Simulation summary

With GAM, we obtain for YSi2TaO8 in I-4m2 (remark: doubtful) an average electron effective mass of 2.25 m_0.
Calculations on Ga2In2TeS3Se2 in P1, triclinic with WC yield an average electron effective mass of 0.16 m_0.
Calculations on InGa5Al2As8 (indium gallium aluminum arsenide) in R3m, rhombohedral with HLE16 yield an average electron effective mass of 0.05 m_0.
Calculations on LuNbN2 (lutetium niobium nitride) in P6_3/mmc, hexagonal with HISS yield an average electron effective mass of 0.31 m_0.
Calculations on Ba2SrLu4O9 (barium strontium lutetium oxide) in R3, rhombohedral with r²SCAN yield an average electron effective mass of 0.46 m_0.
With r2SCAN+D3(BJ), we obtain for InGaTeS2 in Cmc21 an average electron effective mass of 0.21 m_0.
With r²SCAN, we obtain for Li2LaInO4 (lithium lanthanum indium oxide) in I-42m, tetragonal an average electron effective mass of 0.52 m_0.
With r²SCAN, we obtain for Ca2TiPtO6 in I4/m (remark: doubtful) an average electron effective mass of 0.43 m_0.
Calculations on lead scandium niobate (Pb2ScNbO6) in P4/mmm, tetragonal with PBEsol+U (remark: doubtful) yield an average electron effective mass of 0.43 m_0.
Calculations on Ge2PtSe2S4 in Cm, monoclinic with r2SCAN+rVV10 yield an average electron effective mass of 0.46 m_0.
With PBEsol, we obtain for CdZrSeO6 in P312, trigonal an average electron effective mass of 0.34 m_0.
Calculations on AgTlInAlF6 in F-43m, cubic with PBEsol yield an average electron effective mass of 0.53 m_0.
With PBEsol, we obtain for CsCuS in P63/mmc (remark: doubtful: the gap is so narrow that the bands may be inverted) an average electron effective mass of 0.39 m_0.
With r²SCAN, we obtain for BaSn2O3 (barium tin oxide) in Imma, orthorhombic an average electron effective mass of 0.28 m_0.
Calculations on In2Ga5P7 (indium gallium phosphide) in R3m, rhombohedral with r²SCAN yield an average electron effective mass of 0.19 m_0.
Calculations on Y3AlSb4 (yttrium aluminum antimonide) in R3m, rhombohedral with BLYP yield an average electron effective mass of 0.10 m_0.
Calculations on BeAg2GeS4 in I-4 with LDA yield an average electron effective mass of 0.18 m_0.
Calculations on HfTiZrNi4Sb4 in I-4, tetragonal with r2SCAN+rVV10 yield an average electron effective mass of 0.89 m_0.
With PBEsol, we obtain for Be4CdZn3Se8 (beryllium cadmium zinc selenide) in P3m1, trigonal an average electron effective mass of 0.16 m_0.
Calculations on CsAlC2S3O3 in P1, triclinic with PBEsol yield an average electron effective mass of 1.99 m_0.
Calculations on zinc silicon nitride (ZnSiN2) in I-42d, tetragonal with r²SCAN yield an average electron effective mass of 0.35 m_0.
Calculations on LiK2AlCl6 (lithium potassium aluminum chloride) in Fm-3m, cubic with r²SCAN yield an average electron effective mass of 0.59 m_0.
With r²SCAN, we obtain for CaBi2ZrO6 (calcium bismuth zirconium oxide) in R-3, rhombohedral an average electron effective mass of 0.60 m_0.
Calculations on Ge2Sn2S3Se in Cm with N12 (remark: doubtful) yield an average electron effective mass of 0.37 m_0.
Calculations on RbLiWO4 (rubidium lithium tungsten oxide) in I-4, tetragonal with mBJ yield an average electron effective mass of 4.52 m_0.
Calculations on In3GaTe10 (indium gallium telluride) in Cm, monoclinic with rVV10 yield an average electron effective mass of 0.19 m_0.
Calculations on ZnCdSn2P3As in P1 with SG4 yield an average electron effective mass of 0.03 m_0.
Calculations on MgHgZn3Se5 (magnesium mercury zinc selenide) in R3m, rhombohedral with r²SCAN yield an average electron effective mass of 0.11 m_0.
With TASK, we obtain for YLuNb2O8 (yttrium lutetium niobium oxide) in I-4, tetragonal an average electron effective mass of 2.42 m_0.
With PBEsol+D3(BJ), we obtain for SrAl2S2Se2 in Cccm an average electron effective mass of 0.25 m_0.
With PBEsol, we obtain for RbNaCdO2 (rubidium sodium cadmium oxide) in C2/m, monoclinic an average electron effective mass of 0.27 m_0.
With PBEsol, we obtain for NaCa2AsO in P4/mmm, tetragonal an average electron effective mass of 0.21 m_0.